We ran ωB97M-V/SMD//B3LYP-D4 with no outer waters and a literature proton hydration energy on [Ga(C10H13N2O8)(H2O)] = [Ga(C10H12N2O8)]⁻ + H2O + H⁺ in water (ligand, in any protonation state: ethylenediaminetetraacetate) (remark: this method missed its lab check; the method's mean absolute error on like measurements is 4.1 log units) and found that its pKa (25 °C) is -5.1 and its standard molar Gibbs energy of reaction at 25 °C is -29.1 kJ mol⁻¹.
We ran HISS on H interstitial near the o-HfO2(100)/a-SiO2 interface (6.4 Å into the amorphous SiO2 from interface 1, bonded to 1 O at charge +1, bonded to 1 Si at charge -1, Fermi level at the VBM of orthorhombic HfO2, against H2 molecules) (remark: one site in one model; not checked against measurements) and found that its defect formation energy in charge state +1 is -3.08 eV.
We ran optB88-vdW//rev-vdW-DF2 on SiH4 adsorbed on Si-terminated TaSi2(10-12) precovered with 3.9 N(CH3)2 per nm² (1.53 nm² cell) (remark: the same calculation in rev-vdW-DF2 missed its lab check on clean surfaces; the layer rearranges into a higher form than its reference, and a lower one may exist; an adsorbed state may be short-lived) and found that its ΔE_ads relative to the clean surface (positive = weaker adsorption) is 0.53 eV.
When substitutional P on the O site in GaInO4Zn (R3m, No. 160) (ordered model, (3 Ga + 1 Zn)-coordinated O site, charge +1, P relaxed off the site, no free-carrier scattering, 1e20 defects/cm³, 300 K, relaxation-time approximation) is calculated with PBEsol (partly with r²SCAN force constants) + T-matrix and Boltzmann transport (remark: the same calculation in r2SCAN missed its lab check on dopants that give free carriers; the defect's scattering is probably a little low; the real, disordered material conducts heat much less well), the phonon mean free path (MFP) at which cumulative κ reaches 50% of the total is 230 nm.
When one B atom on suspended 1H-WS2 monolayer with a closest-spaced top–bottom pair of S vacancies is calculated with transition-state theory on HSE06-D3(BJ) on r²SCAN+rVV10 geometries (remark: not checked against measurements; bonds of the sheet break open; only between two bound sites, not for getting free; leaving the opening costs more; rough, by a factor of ten or more; no tunnelling), the log₁₀(k/s⁻¹) for through-sheet barrier crossing from the landing site at 25 °C is -0.2 and the log₁₀(k/s⁻¹) for through-sheet barrier crossing from the landing site at 400 °C is 7.2.
When NiCp(NO) adsorbed on Al/Ni-terminated NiAl(110) precovered with 12.8 Al per nm² (0.94 nm² of surface per periodic cell) is calculated with rev-vdW-DF2 (remark: this method missed its lab check on clean surfaces; the surface itself rearranges), the adsorption energy (negative values indicate binding) is -3.30 eV.
We ran HSE06 ΔSCF on r²SCAN+rVV10 geometries on a surface O atom (bonded to H and 2 Zr, and to Ta of the adsorbate; 0.1 Å above the adsorbate-free surface's top heavy atom) beside the adsorbed product of the step O-H* + Ta(NtBu)(NEt2)3 → O-Ta(NtBu)(NEt2)2* + HNEt2 on hydroxylated m-ZrO2(001) slab with 7.5 bridge-bonded OH per nm² of surface (surface concentration Γ = 0.93 nm⁻²) (remark: its lab check passed, but had no case like this; the product may have lower forms) and found that its O 1s core-level binding energy (CLBE, from the surface's pre-adsorption vacuum level, aligned to one measured peak) is 537.06 eV and its XPS chemical shift of O 1s from the substrate component is 2.01 eV.
We ran binary-encounter-Bethe (BEB) theory on G0W0 levels//ωB97X-D3(BJ) on gaseous SeCl(SH) (name: chloro(sulfanyl)selenium) (remark: not checked against measurements) and found that its electron-impact ionisation rate coefficient for Maxwellian electrons at kT = 2 eV is 4.4e-16 m³/s, its electron-impact ionisation rate coefficient for Maxwellian electrons at kT = 3 eV is 3.4e-15 m³/s, its electron-impact ionisation rate coefficient for Maxwellian electrons at kT = 5 eV is 2e-14 m³/s and its electron-impact ionisation rate coefficient for Maxwellian electrons at kT = 10 eV is 9.6e-14 m³/s.
When the O atom (of those within 4 Å) whose 1s level changes most at an O vacancy holding one H (charge -1; with two electrons trapped on metals) in a-InGaO (In:Ga = 3:1) is calculated with HSE06 ΔSCF on r²SCAN geometries (remark: not checked against measurements; a learned potential made the glass; without the cell's charged background, about 0.2 eV higher per unit of positive charge; most sites may ionize in a larger cell; some sites aren't minima in HSE06; some sites include a lasting rearrangement of the glass; most sites are probably less stable than at charge +1), the O 1s XPS binding-energy shift from the element's mean in the defect-free film (18-site average) is -0.30 eV, the O 1s chemical shift with respect to the average O 1s binding energy in the defect-free film, lowest of 18 sites is -0.93 eV, the O 1s core-level shift (CLS) from the mean O 1s BE of the defect-free film, maximum across 18 sites is 0.47 eV, the average O 1s binding energy of the 5 sites bonded to 2 In and 1 Ga minus the average for O in the defect-free film is -0.12 eV, the ΔE_B(O 1s) relative to the O average in the defect-free film (mean of the 7 sites coordinated to 3 In) is -0.66 eV and the average O 1s binding energy of the 3 sites bonded to 3 In and 1 Ga minus the average for O in the defect-free film is -0.07 eV.
We ran PBEsol on Mn replacing Ta at a ⟨100⟩ dislocation of edge character in Ta (Im-3m, No. 229) (dislocation with b = ⟨100⟩ lying along ⟨011⟩ in the (011) slip plane, defect–image distance 9.3 Å along the line) (remark: the same calculation in r2SCAN missed its lab check) and found that its E_b to the dislocation, positive if attractive is 1.51 eV.
When Ca on Hf's site next to a vacancy of O in monoclinic HfO2 (P21/c) (charge -1, spin 1/2, on the O site with 3 Hf at a mean 2.08 Å, about C1 symmetry, nucleus: Ca with 6 O at 2.18 to 2.35 Å, part of the defect, 4.01 Å from the atom with the most spin) is calculated with HSE06 (remark: the isotropic part lacks core polarization), the ⁴³Ca Fermi contact coupling is -19.4 MHz and the anisotropic ⁴³Ca hyperfine constant b (A∥ = a + 2b) is -2.22 MHz.
We ran HSE06 on r²SCAN geometries on a Ga atom (bonded to 5 O; to 4 O without the defect; 3.21 Å from the defect) at interstitial H (charge -1; as H on metal; nearest metals Ga at 1.5 Å, Zn at 2.8 Å, Zn at 2.9 Å, Ga at 3.1 Å and Ga at 3.2 Å) in a-GaZnO (Ga:Zn = 1:1) (remark: such values missed their lab check; a learned potential made the glass; usually not the lowest form at this charge) and found that its ⁷¹Ga quadrupole coupling C_Q (eQV_zz/h) is -16.3 MHz.